Formula & System & Method & Remark & Result \\
\hline
Si(110) with a single fluorine atom chemisorbed on each first-layer silicon atom & etch step (*Si)(*SiF)SiF2 + F(g) → (*SiF)SiF3 + *Si• (F• breaking the Si-Si back bond; once the site has reacted with 1 F2), 1.25 nm² cell & r2SCAN+rVV10 & this method missed its lab check on barriers; for an etchant aimed at that atom, though a free one may go elsewhere; no saddle was found; semilocal DFT tends to lower or remove radicals' barriers & forward barrier from the starting geometry of the path 0.00 eV \\
α-cristobalite SiO2(101) with 4.9 single silanols per nm² & reaction O-WF5* + N2H4 → O-WF4(NHNH2)* + HF (co-reactant's ligand exchange; following O-H* + WF6 → O-WF5* + HF; the grafted W is bonded to one O of the surface), 1.63 nm² cell & ωB97M-V//r2SCAN+rVV10 & r2SCAN+rVV10 missed its lab check on barriers; a higher saddle may lie on the way; a lower path may exist & forward reaction barrier from the adsorbed state 1.38 eV; TS energy vs. separated reactants 0.40 eV; E$_a$,rev (from adsorbed products) 0.44 eV \\
Ge(110) with a single hydrogen atom chemisorbed on each first-layer germanium atom & etch step (*Ge)(*GeH)2GeF + HF(g) + HF(g) → (*GeH)2GeF2 + *GeH + HF(g) (HF breaking the Ge-Ge back bond, with a second HF as the proton's relay), 1.36 nm² cell & RPBE//r2SCAN+rVV10 & r2SCAN+rVV10 missed its lab check on barriers; the relay never takes the proton & ΔE‡ relative to the adsorbed reactants 1.89 eV; E$_{TS}$ (relative to separated reactants) 1.41 eV; E$_a$,rev (from adsorbed products) 1.41 eV \\
β-Si$_3$N$_4$(0001) surface with 6.0 NH$_2$/nm² and 6.0 NH/nm² & reaction Si-N-H* + AlMe3 → Si-N-AlMe2* + CH4 (next cycle's ligand exchange; following N-H* + SiCl4 → N-SiCl3* + HCl and then N-SiCl3* + NH3 → N-SiCl2(NH2)* + HCl and then N-SiCl2(NH2)* + NH3 → N-SiCl(NH2)2* + HCl and then N-SiCl(NH2)2* + NH3 → N-Si(NH2)3* + HCl; the grafted Si is bonded to one NH of the surface), 1.50 nm² cell & RPBE//r2SCAN+rVV10 & r2SCAN+rVV10 missed its lab check on barriers & barrier height ΔE‡ referenced to the adsorbed reactant state 1.12 eV; energy of the transition state with respect to the infinitely separated reactants 0.56 eV; activation barrier for the reverse reaction, starting from the adsorbed products 1.55 eV \\
LiF (100) surface & ligand transfer F* + SiI(CH3)3 → I* + SiF(CH3)3, which hands I to a top Li atom (originally bonded to 5 F), 1.18 nm² cell & rev-vdW-DF2//r2SCAN+rVV10 & r2SCAN+rVV10 missed its lab check on barriers & intrinsic barrier from the adsorbed state 1.33 eV; E$_{TS}$ relative to the separated reactants 1.06 eV; reverse activation barrier relative to the adsorbed products 0.83 eV \\
4H-polytype SiC(0001) carrying one H on every surface Si atom & reaction Si-H* + InMe3 → Si-InMe2* + CH4 (ligand exchange on a hydrogen-ended surface), 0.98 nm² cell & RPBE//r2SCAN+rVV10 & not checked against measurements; on the hexagonally stacked one of this polytype's two terraces & barrier height ΔE‡ referenced to the adsorbed reactant state 1.98 eV; energy of the transition state with respect to the infinitely separated reactants 2.19 eV; activation barrier for the reverse reaction, starting from the adsorbed products 2.50 eV; effective activation barrier E$_{eff}$ (maximum height of any state above any preceding state, desorption included) 2.19 eV \\
OH-terminated amorphous Ta$_2$O$_5$ (4.7 OH/nm²) & reaction O-AlEt2* + H2O → O-AlEt(OH)* + C2H6 (co-reactant's ligand exchange; following O-H* + AlEt3 → O-AlEt2* + C2H6; the grafted Al is bonded to one O and one OH of the surface), 1.27 nm² cell & ωB97M-V//r2SCAN+rVV10 & r2SCAN+rVV10 missed its lab check on barriers; a lower path may exist; one patch of a glass that a learned potential made & forward reaction barrier from the adsorbed state 1.15 eV; TS energy vs. separated reactants 0.24 eV; E$_a$,rev (from adsorbed products) 2.07 eV \\
hydroxylated monoclinic HfO$_2$($\bar{1}$11) surface bearing 2.3 terminal OH, 2.3 bridging OH and 2.3 H$_2$O per nm² & reaction O-H* + Hf(NMe2)4 → O-Hf(NMe2)3* + HNMe2 (first ligand exchange), 1.31 nm² cell & r2SCAN+rVV10 & this method missed its lab check on barriers; a barrierless path may exist & barrier height ΔE‡ referenced to the adsorbed reactant state 0.01 eV; energy of the transition state with respect to the infinitely separated reactants -1.86 eV; activation barrier for the reverse reaction, starting from the adsorbed products 1.13 eV \\
otherwise hydrogen-terminated Ge(001) 2x1 surface & reaction SbH3(g) → SbH2* + H* (dissociative adsorption; SbH2 goes to the Sn atom and H to the Ge atom) at the two atoms of one dimer (bare Ge and bare Sn), 2.56 nm² cell & RPBE//r2SCAN+rVV10 & r2SCAN+rVV10 missed its lab check on barriers; one fragment hasn't reached its own site & forward reaction barrier from the adsorbed state 0.40 eV; TS energy vs. separated reactants 0.20 eV \\
bare monoclinic WO3(001) & etch step COF2(g) → COF (on 1 O) + F (on 1 W) (COF2 breaking its C-F bond), 1.08 nm² cell & RPBE//r2SCAN+rVV10 & not checked against measurements & intrinsic barrier from the adsorbed state 1.20 eV; E$_{TS}$ relative to the separated reactants 1.35 eV; E$_b$,rev 0.88 eV; overall barrier height, max(E$_j$ − E$_i$) for state j after state i 1.35 eV \\
bare cubic TaN(100), distorted & etch step HBr(g) → Br (on 1 Ta) + H (on 1 N) (HBr splitting its H-Br bond, starting over Ta and N), 1.54 nm² cell & r2SCAN+rVV10 & not checked against measurements; no saddle was found; the ideal slab's distortion is peculiar to this cell & barrier height measured from the initial state of the reaction path 0.00 eV \\
hydroxyl-terminated α-Al$_2$O$_3$(0001), 15.3 bridging OH per nm² & reaction (O)2AlMe* + H2O → (O)2Al(OH)* + CH4 (co-reactant's ligand exchange; following O-H* + AlMe3 → O-AlMe2* + CH4 and then O-H* + O-AlMe2* → (O)2AlMe* + CH4; the grafted Al is bonded to two O and one OH of the surface), 1.37 nm² cell & RPBE//r2SCAN+rVV10 & r2SCAN+rVV10 missed its lab check on barriers & forward reaction barrier from the adsorbed state 1.21 eV; TS energy vs. separated reactants 0.93 eV; E$_a$,rev (from adsorbed products) 2.28 eV \\